Within TM, NbZrCGe [P-6m2] is found to have a DOS within ~0.2 eV of E_F of 0.569 states/eV per atom.
BaPtZn2Si [I4mm] was studied in PET-OMat-S (machine-learned potential), where its cell volume per atom equals 21.2 Å³/atom.
In6AlAs6Sb [R3m] (at 4 GPa) was studied in PET-MAD-S 1.6 (machine-learned potential), where its cell volume per atom equals 26.7 Å³/atom.
Within PET-OMAD-S (machine-learned potential), SnGe12Si3 [P3m1] is found to have an E_form of 0.03 eV/atom.
Within PET-MAD-S 1.6 (machine-learned potential), In2Ga5AlN8 [P3m1] is found to have a cell volume per atom of 12.3 Å³/atom.
SrFeCoSi2 [I-4m2] was studied in HISS, where its DOS within ~0.2 eV of E_F equals 0.254 states/eV per atom, its polycrystalline shear modulus in the Voigt-Reuss-Hill approximation equals 76.53 GPa, its E_Hill equals 174.4 GPa, its C11 equals 291.4 GPa, its C12 equals 20.09 GPa and its C13 equals 30.60 GPa.
Within WC, Ti2MoCu [P4/mmm] is found to have a cell volume per atom of 14.8 Å³/atom.
Within BEEF-vdW, VPbO2 [R-3m] is found to have a DOS within ~0.2 eV of E_F of 1.021 states/eV per atom, an average v_F of 2.011 10⁵ m/s, a spin polarisation near the Fermi level of 92.20 % and a largest on-site spin moment of 1.747 μB.